Formula & Space group & System & Theory & Remark & Ionization energy [eV] & observed \\
\hline
4H-lead(II) iodide & - & two-dimensional (2D) nanosheet, 2 layers & r2SCAN+rVV10 & - & 6.55 & - \\
Al5PAs3Sb & Imm2 & (010) surface, 4.1 Å film & HSE06 & - & 5.51 & - \\
CuAlI$_{4}$ & C2/m & two-dimensional (2D) nanosheet, 3 layers & PBE+D3(BJ) & - & 4.73 & - \\
AgP$_{2}$SbSe$_{6}$ & C2 & two-dimensional (2D) nanosheet, 2 layers & HSE06@PBE & - & 5.73 & - \\
ordered Ga$_{0.5}$Al$_{0.5}$N(11-20) surface & P3m1 & 4.7 Å film & HSE06@PBE & - & 6.25 & - \\
ordered Ge$_{0.5}$Si$_{0.5}$O$_{2}$(010) surface & P2$_{1}$/c & 8.7 Å film & HSE06@PBE & - & 9.80 & - \\
ordered Mg$_{0.8}$Zn$_{0.2}$O(110) surface & I4/m & 4.7 Å film & PBEsol & - & 4.69 & - \\
cesium iodide (CsI) & Fm-3m & (110) slab, 16.7 Å film & PBE & - & 5.12 & CsI (Pm-3m): ionisation energy 6.45 eV (photoelectric threshold) \\
Ga$_{6}$Se$_{3}$Te$_{2}$S & - & two-dimensional (2D) nanosheet & PBEsol & doubtful & 5.81 & - \\
AlGa$_{2}$N$_{3}$(100) surface & Imm2 & 6.3 Å film & PBE & - & 5.72 & - \\
cubic gallium nitride(110) surface & - & 4.8 Å film & PBE & - & 5.56 & GaN (P63mc): ionisation energy 7.5 eV (p-type; sum of electron affinity and band gap) \\
zirconium disulfide (ZrS$_{2}$) & - & two-dimensional (2D) nanosheet & PBEsol & - & 6.37 & - \\
W$_{2}$MoS$_{6}$ & Cm & two-dimensional (2D) nanosheet, 2 layers & PBE+D3(BJ) & doubtful & 5.25 & - \\
α-quartz silica(0001) surface & - & 12.9 Å film & optB88-vdW & - & 8.62 & SiO2 (amorphous): ionisation energy 9.4 eV \\
α-aluminum oxide(0001) surface & R-3c & 8.8 Å film & PW91 & - & 6.58 & - \\
InGaPAs(11-20) surface & R3m & 6.2 Å film & PBE & - & 5.14 & - \\
InTaS$_{2}$Se$_{2}$ & Pm & two-dimensional (2D) nanosheet, 1 layer & r2SCAN+rVV10 & doubtful & 5.89 & - \\
thallium(I) oxide (Tl$_{2}$O) & - & two-dimensional (2D) nanosheet & LDA & - & 5.13 & - \\
Bi2Sb2Se3Te3 & Cm & sheet, 2 layers & PBE+D3 & doubtful & 5.48 & - \\
perovskite lanthanum lutetium oxide(001) surface & - & 11.6 Å film & PBEsol & - & 4.93 & - \\
AlGaPBr & - & two-dimensional (2D) nanosheet & rev-vdW-DF2 & - & 5.61 & - \\
wurtzite AlN & P63mc & (10-10) surface, 10.8 Å film & RPBE & - & 5.51 & AlN (P63mc): ionisation energy 9.5 eV (air-exposed epitaxial film, unchanged after sputter and anneal, synchrotron ARUPS) \\
MgHgZnTe3 & P3m1 & (11-20) surface, 11.2 Å film & HSE06 & - & 5.68 & - \\
chalcopyrite lithium indium telluride(110) surface & - & 6.9 Å film & PBE & - & 5.48 & - \\